Calculated properties

When Ag on Zn's site next to Na on Zn's site in wurtzite ZnO in P63mc (charge 0, spin 1, about Cs symmetry, nucleus: Zn with 4 O at 1.95 to 2.02 Å, 3.25 Å from the atom with the most spin, mean of 2 alike) is calculated with DD-PBE0 on HSE06 geometries (remark: the isotropic part lacks core polarization), the isotropic hyperfine coupling constant of ⁶⁷Zn is -4.55 MHz and the b(⁶⁷Zn) (hyperfine convention A∥ = a + 2b) is 0.48 MHz.